DFT results

At the DFT (PBEsol) level, a sheet of BiSBr (-1.5% biaxial strain in its plane) shows an E_vac − E_VBM of 6.59 eV. At the DFT-LDA level, a two-dimensional crystal of SnPbO2 (+0.5% uniaxial strain in its plane, at right angles to a shortest lattice vector) shows an E_vac − E_VBM of 5.05 eV. According to HSE06 hybrid DFT, a sheet of Si3H (-2% biaxial strain in its plane) has an E_vac − E_VBM of 4.78 eV. At the HSE06 hybrid DFT level, a sheet of As4Se3S3 (remark: doubtful) shows an E_vac − E_VBM of 6.23 eV. At the r2SCAN meta-GGA level, a two-dimensional crystal of SnSb2Te4 (-0.8% biaxial strain in its plane) shows an E_vac − E_VBM of 4.91 eV. According to WC, a two-dimensional crystal of SnSe (-1% biaxial strain in its plane) has an E_vac − E_VBM of 4.19 eV. According to DFT-LDA, a two-dimensional crystal of GeBiSbTe4 (+2.4% biaxial strain in its plane) (remark: doubtful) has an E_vac − E_VBM of 5.58 eV. According to rev-vdW-DF2, a two-dimensional crystal of MoWS4 (-1.5% biaxial strain in its plane) has an E_vac − E_VBM of 5.94 eV. According to rSCAN, a two-dimensional crystal of Ga2Te2ClI (+3% biaxial strain in its plane) (remark: doubtful) has an E_vac − E_VBM of 6.57 eV. At the DFT-LDA level, a sheet of GaSe (+4% biaxial strain in its plane) shows an E_vac − E_VBM of 5.87 eV. At the DFT (PBEsol) level, a two-dimensional crystal of MoSSe (+2.4% biaxial strain in its plane) shows an E_vac − E_VBM of 5.60 eV. According to HSE06 hybrid DFT, a sheet of Sb2S3 has an E_vac − E_VBM of 6.05 eV.